hexagonal La3Pt in P6_3/mmc, No. 194 was studied in PBEsol, where its cell volume per atom equals 28 Å³ per atom.
Within MACE-MPA-0 (machine-learned potential), orthorhombic Co3Ni2Si10 in Immm, No. 71 (-2% isotropic strain within the (001) plane) is found to have a strain energy per atom of 11.20 meV atom⁻¹ and a mean in-plane stress σ∥ (positive = tensile) of -7.080 GPa.
As measured, CdS (P63mc) has a hole mass of 0.8 m_e (density-of-states). Within PBE, zinc blende CdS in F-43m, No. 216 is found to have a hole effective mass mh* harmonically averaged over directions of 0.288 m₀.
Within PBE, trigonal Hg4Zn4S7Se in P3m1, No. 156 (uniaxial strain ∥ [0001]: -4.5%, transverse dimensions constant) is found to have a theoretical direct gap Eg,dir of 0.319 eV.
Within LDA, tetragonal MnCuCd2 in P4/mmm, No. 123 (-1.2% isotropic strain within the (001) plane) is found to have a density of states N(E) averaged over approximately EF ± 0.2 eV of 0.576 states/eV per atom, a spin polarization ratio near the Fermi energy of -49.44 % and a largest on-site spin moment of 4.017 Bohr magnetons.
layered Li2MnO3 in C2/m, No. 12 was studied in PBE+U, where its theoretical k-mesh bandgap (can be wider than the actual bandgap, values under 0.1 eV given as 0) equals 2.00 eV.
Within r2SCAN+rVV10, rhombohedral Pb4Sb2S5Te2 in R-3m, No. 166 (-2.4% [1-100] uniaxial strain) is found to have an average strain perpendicular to the loading direction of 0.785 %.
Be3MgO4 in Pm was studied in LDA, where its cell volume per atom equals 8 Å³ per atom.